hexagonal PbZnSe2 [P63mc] by rVV10 → mean electron effective mass 0.25 electron masses
rhombohedral ZrSn3S8 [R-3m], uniaxially strained by +1.6% along [0001] by AM05 → mean electron effective mass 0.48 electron masses
orthorhombic ordered Al0.5Ga0.5BN2 [Amm2], +2% [001] uniaxial strain, lateral dimensions fixed by PW91 → mean electron effective mass 0.49 electron masses
cubic Na3InF6 [Fm-3m] by GLLB-SC → mean electron effective mass 0.75 electron masses
monoclinic YNbO4 [P21/c], uniaxially strained by +2.4% along [001] by revPBE (remark: doubtful: the differences between the cells may be largely numerical noise or rounding) → mean electron effective mass 0.70 electron masses
Ga2AlP2Sb [I-4m2] by SCAN → mean electron effective mass 0.10 electron masses
tetragonal ZrGeO4 [P-4m2] by GGA-PBE → mean electron effective mass 0.26 electron masses
ScInGa2O6 [R3], +1.5% biaxial strain in the (0001) plane by r²SCAN → mean electron effective mass 0.30 electron masses
tetragonal Ba2ZrSnO6 [P4/mmm], uniaxially strained by -0.5% along [100] by GGA-PBEsol → mean electron effective mass 0.31 electron masses
tetragonal BaMg3Al2Nb2O12 [I4mm] by GGA-PBEsol → mean electron effective mass 0.53 electron masses
tetragonal ordered Ba0.5Sr0.5TiO3 [P4/mmm] by GGA-PBEsol → mean electron effective mass 0.56 electron masses
cubic ordered Ga0.25Al0.75N [P-43m] by r²SCAN → mean electron effective mass 0.46 electron masses
CaH4ZnO4, nanosheet, biaxial in-plane strain ε = +0.5% by GLLB-SC → mean electron effective mass 0.59 electron masses
LiAsF6 [R-3] by GGA-PBEsol → mean electron effective mass 1.22 electron masses
Ba4MgZr5O15 [Cmmm] by GGA-PBE → mean electron effective mass 0.83 electron masses
tetragonal BaTiO3, uniaxially strained by +1.6% along [001] by GGA-PBE → mean electron effective mass 0.67 electron masses [observed: unstrained BaTiO3 (P4mm): electron mass 6.5 m_e]
orthorhombic GaB7N8 [Imm2] by rev-vdW-DF2 → mean electron effective mass 0.59 electron masses
monoclinic ordered Ga0.8Al0.2As [Cm] by GGA-PBE → mean electron effective mass 0.03 electron masses
W2S3Te [Imm2], +0.5% uniaxial strain along [100] by rev-vdW-DF2 (remark: doubtful: the gap is so narrow that the bands may be inverted) → mean electron effective mass 0.43 electron masses
monoclinic ScAl4BN6 [Cm], at 3 GPa by GGA-PBE → mean electron effective mass 0.40 electron masses
rhombohedral Pb6MgSe7 [R-3m] by BLYP → mean electron effective mass 0.22 electron masses
monoclinic ordered In0.5Ga0.5S0.5Te0.5 [Pm], (001) in-plane biaxial strain of +0.8% by r²SCAN (remark: doubtful: the k-points may have missed a band edge, or a crossing of bands) → mean electron effective mass 0.40 electron masses
tetragonal BeMg3O4 [I-42m] by GGA-PBEsol → mean electron effective mass 0.36 electron masses
rhombohedral ordered Sc0.75Al0.25N [R-3m], -1.5% [11-20] uniaxial strain, lateral dimensions fixed by LAK (remark: doubtful) → mean electron effective mass 0.33 electron masses
rhombohedral Na4MnSiF12 [R-3m] by GGA-PBEsol (remark: doubtful) → mean electron effective mass 7.37 electron masses
monoclinic ordered Ge0.5Si0.5O2 [Cc] by GGA-PBEsol → mean electron effective mass 0.57 electron masses
orthorhombic ordered Ba0.5Sr0.5ZrO3 [Amm2], [010]–[001] shear strain: +4.5% by optB86b-vdW → mean electron effective mass 0.66 electron masses
triclinic CrSb2F12 [P-1] by r2SCAN+rVV10 → mean electron effective mass 1.01 electron masses
orthorhombic Cu3PS4 [Pmn21] by LAK (remark: doubtful) → mean electron effective mass 0.70 electron masses
trigonal ordered In0.75Ga0.25S [P3m1] by PBE+D3(BJ) → mean electron effective mass 0.15 electron masses
monoclinic Pb4ZnS4Se [Cm] by GGA-PBEsol → mean electron effective mass 0.32 electron masses
monoclinic ordered Na0.5Li0.5PSe2 [Cm] by PBEsol+D3 (remark: doubtful: the gap is so narrow that the bands may be inverted) → mean electron effective mass 0.08 electron masses